## 4H-SiC (P63mc), C on Si's site next to Sc on Si's site, in its lowest form at each charge
DD-r2SCAN results
remark: not checked against measurements
lowest of the three principal elastic dipole components, charge -1, Fermi level pinned to the VBM (positive = lattice dilation): -3.1 eV
intermediate principal component of the defect elastic dipole in charge state -1, Fermi energy at the valence-band maximum, positive for a defect that expands the host: -1.6 eV
largest principal value of the elastic dipole tensor in charge state -1 with the Fermi level at the VBM (positive for lattice expansion): 4.3 eV

## α-cristobalite SiO2(101) with 4.9 single silanols per nm², band of the B-O stretch of O bonded to B and Si (mixed with the symmetric B-O stretch of OH bonded to B; one mode per cell) at the reacting site before the step B-O-H* + HfCl4 → B-O-HfCl3* + HCl (earlier: BCl3 binds at O-H and loses Cl as HCl, then H2O replaces the grafted group's Cl with OH, releasing HCl (twice)), 1.6 nm² cell
r2SCAN+rVV10 results
remark: such values missed their lab check in r2SCAN+rVV10
harmonic vibrational wavenumber ν̃: 1428 cm^-1
harmonic wavenumber ν̃ of the deuterated analogue (D instead of H): 1409 cm^-1

## zinc-blende GaSb (F-43m), N on Sb's site, neutral, 1e20 defects/cm³, 300 K, relaxation-time approximation
PBEsol (partly with r2SCAN force constants) + T-matrix and Boltzmann transport results
remark: the same calculation in r2SCAN missed its lab check; the host's gap nearly or wholly closes in this functional; sensitive to a small gap between the defect's levels
frequency at which the cumulative κ_L reaches 50% of its total: 0.96 THz
MFP at the 50% point of the phonon thermal conductivity accumulation function: 470 nm

## Cu(111) (clean surface), surface Cu atom (bonded to 9 Cu, and to Br of the adsorbate; level with the adsorbate-free surface's top heavy atom; one of 3 alike) beside reacted SiH2Br2 (split into BrH2Si (on Cu) and Br (on Cu)), adsorption density 1.14 nm⁻²
RPBE ΔSCF on r2SCAN+rVV10 geometries results
remark: its lab check passed, but had no case like this; other products may be lower
binding energy of the Cu 2p3/2 photoemission line (zero at the Fermi level, calibrated using one measured line): 932.60 eV
XPS chemical shift of Cu 2p3/2 from the substrate component: -0.21 eV

## Ga-Zn-O in the amorphous phase (Ga:Zn at. ratio 2:1), O atom (bonded to 2 Ga and 1 Zn; to 2 Ga without the defect; 3.54 Å from the defect) at interstitial H (charge -1; as H on metal; nearest metals Ga at 1.6 Å, Zn at 2.1 Å, Ga at 2.3 Å, Ga at 2.9 Å and Ga at 3.1 Å)
LAK on r2SCAN geometries results
remark: such values missed their lab check; a learned potential made the glass; usually not the lowest form at this charge; includes a lasting rearrangement of the glass
¹⁷O quadrupole coupling constant (C_Q): 3.42 MHz

## otherwise clean GaAs(111)A-2×2, reaction C2H5* + H* → C2H6(g) (recombinative desorption) at two bonded surface atoms (Ga-C2H5 and As-H), 1.66 nm² cell
ωB97M-V//r2SCAN+rVV10 results
remark: r2SCAN+rVV10 missed its lab check on barriers; a higher saddle may lie on the way
E_a: 1.69 eV
reverse activation energy from the adsorbed products: 2.34 eV

## gas-phase reaction Ru(C5Me5)2 → Ru(C5Me5) + C5Me5
a collision-limit estimate on ωB97M(2)//PBE0-D3(BJ) results
remark: not checked against measurements; far from the other functionals
upper-bound log10 k(p→∞) at 200 °C, with k in s⁻¹: -49.4
upper-bound log10 k(p→∞) at 300 °C, with k in s⁻¹: -37.0
upper-bound log10 k(p→∞) at 400 °C, with k in s⁻¹: -28.3

## non-crystalline In–Ga–Zn oxide with [In]:[Ga]:[Zn] = 1:3:6, O atom (bonded to 2 Ga and 1 Zn; 2.82 Å from the defect) at interstitial H (charge -1; as a hydroxyl; nearest metals Zn at 2.3 Å, Zn at 2.5 Å, Ga at 2.6 Å, Ga at 2.6 Å and Zn at 2.7 Å)
LAK on r2SCAN geometries results
remark: such values missed their lab check; a learned potential made the glass; it may ionize in a larger cell; metals trap two of the electrons, and in HSE06 such forms are almost never as stable as charge +1; the sign means little, as η is near 1
¹⁷O quadrupole coupling constant (C_Q): 4.90 MHz